crystal; symmetry; system; functional; remark; result
MoAs2; C2/m; r2SCAN structure, axes b < c < a; LAK; -; ρ_0λ from the directionally averaged conductivity in the constant-mean-free-path approximation 29.9 ×10⁻¹⁶ Ω m²
Ta3Be2; P4/mbm, no. 127; -; DFT-r2SCAN; "not checked against measurements; the phonons aren't converged"; "resistivity–mean free path product for transport along a, constant-λ approximation 11.7 ×10⁻¹⁶ Ω m²; c-axis ρ₀λ figure of merit in the constant-mean-free-path approximation 6.91 ×10⁻¹⁶ Ω m²; direction-averaged ρ₀λ product (constant mean free path approximation) 9.50 ×10⁻¹⁶ Ω m²"
B31 NiSi; -; crystal structure from r2SCAN, cell edges b, a, c in order of increasing length; DFT-HSE06; -; "resistivity–mean free path product for transport along a, constant-λ approximation 10.8 ×10⁻¹⁶ Ω m²; b-axis ρ₀λ figure of merit in the constant-mean-free-path approximation 12.7 ×10⁻¹⁶ Ω m²; c-axis ρ₀λ figure of merit in the constant-mean-free-path approximation 14.6 ×10⁻¹⁶ Ω m²; ρ_0λ from the directionally averaged conductivity in the constant-mean-free-path approximation 12.5 ×10⁻¹⁶ Ω m²"
B2 MgAg; Pm-3m, no. 221; -; RPBE; not checked against measurements; ρλ at constant λ 9.48 ×10⁻¹⁶ Ω m²